First-principles data

Q: What does PBEsol+DMFT at 600 K with a fixed double counting, paramagnetic give for Pd4NiCoSi3 in Amm2 (double counting: fixed, bands: pbesol, kelvin: 600)?
A: The charge gap of the paramagnetic DMFT solution is 0.0 eV, the effective mass enhancement from dynamical mean-field theory is 1.55, the linear specific-heat coefficient γ (DMFT, per f.u.) is 19.9 mJ/(mol K²), the maximum single-axis long-lived local moment of the paramagnetic phase from DMFT is 0.56 μB and the maximum instantaneous local moment along a single axis (DMFT) is 1.47 μB.

Q: What does PBEsol+DMFT at 600 K with a fixed double counting, paramagnetic give for CaYTiNbO6 in Cc (double counting: fixed, bands: pbesol, kelvin: 600)?
A: The charge gap of the paramagnetic DMFT solution is 0.0 eV, the effective mass enhancement from dynamical mean-field theory is 1.94, the linear specific-heat coefficient γ (DMFT, per f.u.) is 31.0 mJ/(mol K²), the maximum single-axis long-lived local moment of the paramagnetic phase from DMFT is 0.61 μB and the maximum instantaneous local moment along a single axis (DMFT) is 1.57 μB.

Q: What does PBEsol+DMFT at 600 K with a fixed double counting, paramagnetic give for TcOsTe4 in P21/c (double counting: fixed, kelvin: 600)?
A: The charge gap of the paramagnetic DMFT solution is 0.0 eV, the effective mass enhancement from dynamical mean-field theory is 2.50, the linear specific-heat coefficient γ (DMFT, per f.u.) is 45.5 mJ/(mol K²), the maximum single-axis long-lived local moment of the paramagnetic phase from DMFT is 1.00 μB and the maximum instantaneous local moment along a single axis (DMFT) is 1.86 μB.

Task: estimate the PBEsol+DMFT at 600 K with a fixed double counting, paramagnetic result for ZrTiVMn3 in R3m.
Answer: charge gap of the paramagnetic DMFT solution 0.0 eV, effective mass enhancement from dynamical mean-field theory 2.10, linear specific-heat coefficient γ (DMFT, per f.u.) 50.2 mJ/(mol K²), maximum instantaneous local moment along a single axis (DMFT) 2.40 μB and maximum single-axis long-lived local moment of the paramagnetic phase from DMFT 1.10 μB